Simulation summary

Task: estimate the PBEsol on rescaled r²SCAN geometries result for a free-standing 1.06 nm thick (110) film of OsAl (Pm-3m) (5 atomic layers, 300 K, current along [1-10]) (remark: not checked against measurements).
Answer: ballistic conductance per unit width at E − E_F = -0.2 eV 13.0 G₀/nm, ballistic conductance per unit width at E − E_F = -0.1 eV 13.2 G₀/nm, ballistic conductance per unit width at E − E_F = +0.1 eV 11.7 G₀/nm and ballistic conductance per unit width at E − E_F = +0.2 eV 11.4 G₀/nm

Q: What does RPBE on rescaled r²SCAN geometries give for a freestanding 2.88 nm thick membrane with (001) surface orientation, made of tetragonal Al3Hf (I4/mmm, tetragonal) (D022-ordered, 13-monolayer slab, Al termination at both surfaces, T = 300 K, current parallel to [110]) (remark: not checked against measurements)?
A: The width-normalised Sharvin conductance G_Sh/W is 14.8 G₀/nm, the ballistic Landauer conductance per cross-sectional area G/A is 0.395 ×10¹⁵ S/m², the ballistic conductance per unit area relative to bulk is 0.869 and the conductivity relative to bulk at the same constant relaxation time is 0.687.

Q: What does PBEsol on rescaled r²SCAN geometries give for a free-standing 0.99 nm thick (010) film of ZrSi2 (Cmcm) (6 atomic layers, both faces Si-terminated and cut 2.14 Å above the next Zr layer, 300 K, current along [001]) (remark: not checked against measurements)?
A: The ballistic conductance per unit width at E − E_F = -0.2 eV is 10.7 G₀/nm, the ballistic conductance per unit width at E − E_F = -0.1 eV is 11.3 G₀/nm, the ballistic conductance per unit width at E − E_F = +0.1 eV is 8.85 G₀/nm and the ballistic conductance per unit width at E − E_F = +0.2 eV is 7.49 G₀/nm.

Q: What does PBEsol on rescaled r²SCAN geometries give for a freestanding 1.24 nm thick membrane with (111) surface orientation, made of orthorhombic titanium disilicide (Fddd, orthorhombic) (axes labelled so that a is shortest and c longest, 20-layer slab, both surfaces Si-terminated, cut plane 0.28 Å above the next Si layer, 4.4 H atoms/nm² in an ordered overlayer on the upper surface, T = 300 K, transport along [10-1]) (remark: not checked against measurements)?
A: The ballistic conductance per unit width at E − E_F = -0.2 eV is 6.60 G₀/nm, the ballistic conductance per unit width at E − E_F = -0.1 eV is 5.93 G₀/nm, the ballistic conductance per unit width at E − E_F = +0.1 eV is 5.26 G₀/nm and the ballistic conductance per unit width at E − E_F = +0.2 eV is 5.27 G₀/nm.

Task: estimate the r²SCAN on rescaled PBEsol geometries result for a free-standing 1.4 nm thick (111) film of Ni (Fm-3m) (7 atomic layers, 300 K, current along [1-21]) (remark: not checked against measurements).
Answer: width-normalised Sharvin conductance G_Sh/W 25.4 G₀/nm, ballistic Landauer conductance per cross-sectional area G/A 1.40 ×10¹⁵ S/m², ballistic conductance per unit area relative to bulk 0.833, conductivity relative to bulk at the same constant relaxation time 0.920 and G↑/(G↑ + G↓) in the ballistic limit (↑ = majority spin) 38 %

Task: estimate the RPBE on rescaled r²SCAN geometries result for a freestanding 0.23 nm thick membrane with (0001) surface orientation, made of hexagonal titanium (P6_3/mmc, hexagonal) (1 monolayer, 300 K, transport along [1-100]) (remark: not checked against measurements).
Answer: ballistic conductance per unit width at E − E_F = -0.2 eV 4.96 G₀/nm, ballistic conductance per unit width at E − E_F = -0.1 eV 5.22 G₀/nm, ballistic conductance per unit width at E − E_F = +0.1 eV 5.08 G₀/nm and ballistic conductance per unit width at E − E_F = +0.2 eV 5.16 G₀/nm

Q: What does PBEsol on rescaled r²SCAN geometries give for a free-standing 1.22 nm thick (100) film of PtAl (P213) (10 atomic layers, both faces Al/Pt-terminated and cut 0.92 Å above the next Al/Pt layer, with 4.2 F atoms/nm² adsorbed in an ordered layer on the top face, 300 K, current along the less conductive in-plane <100> axis) (remark: not checked against measurements)?
A: The ballistic conductance per unit width at E − E_F = -0.2 eV is 5.47 G₀/nm, the ballistic conductance per unit width at E − E_F = -0.1 eV is 3.64 G₀/nm, the ballistic conductance per unit width at E − E_F = +0.1 eV is 4.61 G₀/nm and the ballistic conductance per unit width at E − E_F = +0.2 eV is 4.89 G₀/nm.

Q: What does RPBE on rescaled r²SCAN geometries give for a freestanding 2.9 nm thick membrane with (100) surface orientation, made of cubic tantalum(IV) carbide (Fm-3m, cubic) (13-monolayer film, J ∥ [011], 300 K) (remark: not checked against measurements)?
A: The ballistic conductance per unit width at E − E_F = -0.2 eV is 34.9 G₀/nm, the ballistic conductance per unit width at E − E_F = -0.1 eV is 36.7 G₀/nm, the ballistic conductance per unit width at E − E_F = +0.1 eV is 40.4 G₀/nm and the ballistic conductance per unit width at E − E_F = +0.2 eV is 41.4 G₀/nm.